ZrTiPbS2 (Cmcm) was studied in PBEsol+SOC, where its density of states within about 0.2 eV of the Fermi level equals 0.713 states/eV per atom.

Within DFT-LDA, the Mg-Y-Zn-Ga compound MgYZn2Ga (I-4m2) is found to have a density of states within about 0.2 eV of the Fermi level of 0.449 states/eV per atom.

the lutetium zirconium indium oxide Lu2ZrInO (P4/mmm) was studied in mBEEF, where its density of states within about 0.2 eV of the Fermi level equals 0.605 states/eV per atom.

Within SCAN, Ru5Cu3 (P-6m2) (on the lattice of Ru5Pt3) is found to have a density of states within about 0.2 eV of the Fermi level of 0.757 states/eV per atom.

Within r²SCAN, the Sr-Zn-Al compound SrZn2Al2 (I4/mmm) (lattice parameters set to LaZn2Al2 values) is found to have a density of states within about 0.2 eV of the Fermi level of 0.330 states/eV per atom, a Drude plasma energy (mean over directions) of 6.098 eV, a Drude plasma energy (in the basal plane) of 6.239 eV, a Drude plasma energy (along c) of 5.806 eV, a resistivity times mean free path, ρλ (mean over directions) of 12.85 10⁻¹⁶ Ω m² and a resistivity times mean free path, ρλ (in the basal plane) of 12.21 10⁻¹⁶ Ω m².

Within DFT-LDA, the Co-Pt-Ni compound Co4PtNi (P6/mmm) (under 9 GPa pressure) is found to have a density of states within about 0.2 eV of the Fermi level of 1.159 states/eV per atom, a spin polarisation near the Fermi level of -76.38 % and a largest spin moment on one atom of 1.683 μB.

Within WC, the Pt-Ag-Ga compound Pt2AgGa (I4/mmm) is found to have a density of states within about 0.2 eV of the Fermi level of 0.260 states/eV per atom and a mean Fermi velocity of 9.915 10⁵ m/s.

Within LAK, Ti3Mo3Ge2Si (P-62m) (+1% [0001] uniaxial strain) is found to have a density of states within about 0.2 eV of the Fermi level of 0.784 states/eV per atom, an energy relative to the unstrained cell of 0.815 meV/atom and a uniaxial stress, positive in tension of 1.909 GPa.

Within GGA-PBEsol, CsCl-type CoGa (-1% [001] uniaxial strain) (remark: doubtful: the average over energy may be far from the value at the Fermi level itself, and can even change the other way) is found to have a density of states within about 0.2 eV of the Fermi level of 0.692 states/eV per atom and a mean Fermi velocity of 2.677 10⁵ m/s.

Within HSE, Zr2TiAg (P4/mmm) is found to have a density of states within about 0.2 eV of the Fermi level of 0.588 states/eV per atom, a mean Fermi velocity of 2.922 10⁵ m/s, a shear modulus (Hill average) of 55.50 GPa, a Young's modulus (Hill average) of 141.6 GPa, an elastic constant C11 of 182.6 GPa and an elastic constant C12 of 47.08 GPa.

the Ir-Co compound Ir3Co (Pm-3m) (lattice parameters set to Ir3Rh values) was studied in PBEsol+SOC, where its density of states within about 0.2 eV of the Fermi level equals 1.509 states/eV per atom and its largest spin moment on one atom equals 0.009 μB.

the nickel zinc carbide Ni3ZnC (Pm-3m) (+1.6% biaxial strain parallel to (001), zero out-of-plane strain) was studied in r²SCAN, where its density of states within about 0.2 eV of the Fermi level equals 0.929 states/eV per atom, its energy relative to the unstrained cell equals 8.101 meV/atom and its mean in-plane stress, positive in tension equals 7.396 GPa.

Within GGA-PBEsol, ScRhGe (P-62m) is found to have a density of states within about 0.2 eV of the Fermi level of 0.412 states/eV per atom.

Pd3In (Pm-3m) (-1% uniaxial strain along [001]) was studied in GGA-PBEsol, where its density of states within about 0.2 eV of the Fermi level equals 0.826 states/eV per atom, its mean Fermi velocity equals 3.512 10⁵ m/s, its energy relative to the unstrained cell equals 0.267 meV/atom and its uniaxial stress, positive in tension equals -0.564 GPa.

Within PBEsol+SOC, Heusler MnFe2Si (+1.6% biaxial strain parallel to (110), zero out-of-plane strain) is found to have a density of states within about 0.2 eV of the Fermi level of 1.014 states/eV per atom, a largest spin moment on one atom of 2.489 μB and a largest orbital moment on one atom, in size of 0.014 μB.

Sc2PdAl3 (R-3m) was studied in WC, where its density of states within about 0.2 eV of the Fermi level equals 0.747 states/eV per atom.

the tantalum nickel silicide TaNiSi4 (R-3m) was studied in HSE, where its density of states within about 0.2 eV of the Fermi level equals 0.384 states/eV per atom.

Within MS-PBEl, CaCuO2 (P4/mmm) (+2% uniaxial strain along [100], other dimensions held) is found to have a density of states within about 0.2 eV of the Fermi level of 0.179 states/eV per atom, a mean Fermi velocity of 6.733 10⁵ m/s, an energy relative to the unstrained cell of 3.444 meV/atom and a uniaxial stress, positive in tension of 5.278 GPa.

Within HSE, Hf3C2N (P-3m1) (shear strain of +5.4% between the [0001] and [1-100] directions) is found to have a density of states within about 0.2 eV of the Fermi level of 0.128 states/eV per atom, an energy relative to the unstrained cell of 24.07 meV/atom and a shear stress of 11.74 GPa.

Within r²SCAN, the Hf-Ta-W-Mo compound HfTaWMo (Pm) (lattice parameters set to TiTaWMo values) is found to have a density of states within about 0.2 eV of the Fermi level of 0.865 states/eV per atom, a mean Fermi velocity of 4.825 10⁵ m/s, a Drude plasma energy (mean over directions) of 6.733 eV and a resistivity times mean free path, ρλ (mean over directions) of 6.763 10⁻¹⁶ Ω m².

Within GGA-PBEsol, AgIn5 (P4/mmm) is found to have a density of states within about 0.2 eV of the Fermi level of 0.415 states/eV per atom, a Drude plasma energy (mean over directions) of 9.268 eV, a Drude plasma energy (in the basal plane) of 9.443 eV, a Drude plasma energy (along c) of 8.908 eV, a resistivity times mean free path, ρλ (mean over directions) of 7.874 10⁻¹⁶ Ω m² and a resistivity times mean free path, ρλ (in the basal plane) of 7.586 10⁻¹⁶ Ω m².

the hafnium tungsten vanadium carbide HfW2VC4 (P4/mmm) was studied in WC, where its density of states within about 0.2 eV of the Fermi level equals 0.458 states/eV per atom.

Nb2CN (Pmmn) was studied in WC, where its density of states within about 0.2 eV of the Fermi level equals 0.408 states/eV per atom.

the Mg-Cu-Ni-Al compound MgCuNiAl (F-43m) was studied in HISS, where its density of states within about 0.2 eV of the Fermi level equals 0.255 states/eV per atom and its mean Fermi velocity equals 12.24 10⁵ m/s.